Simulation summary

anti-Ruddlesden-Popper Ca4OP2, no spin
functional: r2SCAN
theoretical minimum vertical gap between the valence and conduction bands: 1.85 eV

rocksalt PoSr
functional: HSE06
theoretical minimum vertical gap between the valence and conduction bands: 2.33 eV
bandgap calculated with spin–orbit coupling (SOC): 1.43 eV